First-principles data

With rev-vdW-DF2//r2SCAN+rVV10, we obtain for the reaction Mo(C6H6)2 → Mo(C6H6)* + C6H6* at a full inhibitor layer of butanethiol (bound by BuSH → C4H9* + S* + ½ H2; 2.7 per nm²) on bare W(110) (1.48 nm² cell) (remark: not checked against measurements; a structure isn't fully relaxed; from a constrained structure, not a true saddle; the inhibitors move aside, over an unknown barrier) an ETS relative to the separated reactants of 1.43 eV and a ΔE‡ shift of the TS level by the inhibitor (inhibited − uninhibited, best site on each) of 4.55 eV. With optB88-vdW//r2SCAN+rVV10, we obtain for the reaction [CH2O3S]H* + RuO4 → [CH2O3S]ORuO2(OH)* at a full inhibitor layer of methanesulfonic acid (bound by MeSO3H + OH* → CH3SO3* + H2O; 3.4 per nm²) on amorphous SiO2 with 4.1 OH per nm² (1.45 nm² cell) (remark: not checked against measurements; an unconfirmed saddle; one patch of a glass that a learned potential made; the slab has a lower form) an ETS relative to the separated reactants of 0.87 eV and a barrier height measured from the adsorbed state of 1.46 eV. With rev-vdW-DF2//r2SCAN+rVV10, we obtain for the reaction RuCpEt(CO)2 → Ru(C5H5)Et(CO)* + CO* (RuCpEt(CO)2 = dicarbonyl(cyclopentadienyl)(ethyl)ruthenium) at a full inhibitor layer of bis(dimethylamino)dimethylsilane (bound by SiMe2(NMe2)2 → SiC6H17N2* + ½ H2; 1.9 per nm²) on clean (0001) surface of ruthenium (A = 1.57 nm² per cell) (remark: not checked against measurements; an unconfirmed saddle; the inhibitors move aside, over an unknown barrier) an ETS relative to the separated reactants of 0.99 eV, a barrier height measured from the adsorbed state of 1.51 eV and a ΔE‡ shift of the TS level by the inhibitor (inhibited − uninhibited, best site on each) of 3.64 eV. Calculations on the reaction [C5HF6O2]* + HfCp(NMe2)3 → NMe2* + [C5HF6O2]Hf(C5H5)(NMe2)2* (HfCp(NMe2)3 = (cyclopentadienyl)tris(dimethylamido)hafnium) at a full inhibitor layer of hexafluoroacetylacetone (enol) (bound by Hhfac → C5HO2F6* + ½ H2; 2.7 per nm²) on clean (111) surface of copper (A = 1.48 nm² per cell) with r2SCAN+rVV10 (remark: not checked against measurements; from a constrained structure, not a true saddle) yield an ETS relative to the separated reactants of 1.63 eV and a barrier height measured from the adsorbed state of 2.31 eV. With optB88-vdW//r2SCAN+rVV10, we obtain for the reaction MoCl5 → MoCl4* + Cl* at a full inhibitor layer of butylsilane (bound by SiH3(nBu) + H* → SiC4H11* + H2; 2.7 per nm²), less one molecule per cell, on amorphous Al2O3 with 7.2 OH/nm² (A = 1.11 nm² per cell) (remark: not checked against measurements; from a constrained structure, not a true saddle; one patch of a glass that a learned potential made; the constraint may raise the top; the slab has a lower form) an ETS relative to the separated reactants of -1.00 eV, a barrier height measured from the adsorbed state of 0.35 eV and a ΔE‡ shift of the TS level by the inhibitor (inhibited − uninhibited, best site on each) of 0.59 eV. Calculations on the reaction [C5H13O2Si]* + Ru(tmm)(CO)3 → [C5H13O2Si]Ru(tmm)(CO)2* + CO (Ru(tmm)(CO)3 = tricarbonyl(trimethylenemethane)ruthenium) at a full inhibitor layer of trimethoxy(propyl)silane (bound by Si(nPr)(OMe)3 + H* → SiC5H13O2* + CH4O; 2.5 per nm²), less one molecule per cell, on amorphous HfO2 with 6.7 OH/nm² (A = 1.19 nm² per cell) with HSE06-D3(BJ)//r2SCAN+rVV10 (remark: not checked against measurements; an unconfirmed saddle; one patch of a glass that a learned potential made) yield an ETS relative to the separated reactants of 1.14 eV and a barrier height measured from the adsorbed state of 1.90 eV. With rev-vdW-DF2//r2SCAN+rVV10, we obtain for the reaction hexyne → C6H10* (in which the surface's Si-N bond parts; hexyne = 3-hexyne) on amorphous Si3N4 with 4.3 NH2 and 4.3 NH per nm² (1.16 nm² cell) (remark: r2SCAN+rVV10 missed its lab check on barriers; its edge-sharing tetrahedra may be unusually reactive; one patch of a glass that a learned potential made; the reference surface relaxed to a lower form; the slab has a lower form; the surface rearranged as it relaxed) an ETS relative to the separated reactants of 1.18 eV. Calculations on the reaction Ru(tmm)(CO)3 → Ru(tmm)(CO)2* + CO* (Ru(tmm)(CO)3 = tricarbonyl(trimethylenemethane)ruthenium) on clean (0001) surface of cobalt (A = 0.84 nm² per cell) with optB88-vdW//r2SCAN+rVV10 (remark: r2SCAN+rVV10 missed its lab check on barriers) yield an ETS relative to the separated reactants of -2.22 eV. With r2SCAN+rVV10, we obtain for the reaction Si-O + HF → Si-F + H-O of one molecule with one Si-O bond in Si27C18O45H54 supercell representing low-k OSG (SiCOH) with 2 terminal methyls per 3 Si (at one 1.64 Å bond in a bridge with Si–O–Si angle 134°, chosen for an energetically low product, nearest neighbours 3 O and 1 C for the attacked Si and 2 Si for the leaving O) (remark: barely checked against measurements; the glass is a bond-switching model; probably about 0.2 eV too low, to judge by coupled cluster on molecules) an E(TS) − E(free molecule) − E(empty glass) of 0.76 eV and an activation energy relative to the molecule's lowest-energy state next to the bond of 1.16 eV. Calculations on the reaction [C2H3O2]* + Mo(cht)(CO)3 → [C2H3O2]Mo(cht)(CO)2* + CO (Mo(cht)(CO)3 = tricarbonyl(cycloheptatriene)molybdenum) at a full inhibitor layer of acetic acid (bound by AcOH → C2H3O2* + ½ H2; 5.6 per nm²) on bare TiN(100) slab (A = 1.78 nm² per cell) with r2SCAN+rVV10 (remark: not checked against measurements; from a constrained structure, not a true saddle) yield an ETS relative to the separated reactants of 3.81 eV and a barrier height measured from the adsorbed state of 4.45 eV. Calculations on the reaction [C4H9S]* + Ru(tmm)(CO)3 → [C4H9S]Ru(tmm)(CO)2* + CO (Ru(tmm)(CO)3 = tricarbonyl(trimethylenemethane)ruthenium) at a full inhibitor layer of butanethiol (bound by BuSH → C4H9S* + ½ H2; 5.9 per nm²) on bare Mo(110) (1.54 nm² cell) with rev-vdW-DF2//r2SCAN+rVV10 (remark: not checked against measurements; from a constrained structure, not a true saddle; other bonds change too) yield an ETS relative to the separated reactants of 3.47 eV and a barrier height measured from the adsorbed state of 3.77 eV. Calculations on the reaction HfCl4 → HfCl3* + Cl* at a full inhibitor layer of butylphosphonic acid (bound by BuPO3H2 + OH* → PC4H10O3* + H2O; 5.6 per nm²) on Cu2O(100) with bridging OH at an areal density of 5.6/nm², standing in for copper's native oxide (A = 1.43 nm² per cell) with HSE06-D3(BJ)//r2SCAN+rVV10 (remark: not checked against measurements; a surface atom is drawn up, over an unknown barrier; from a constrained structure, not a true saddle) yield an ETS relative to the separated reactants of 5.55 eV, a barrier height measured from the adsorbed state of 5.92 eV and a ΔE‡ shift of the TS level by the inhibitor (inhibited − uninhibited, best site on each) of 6.83 eV.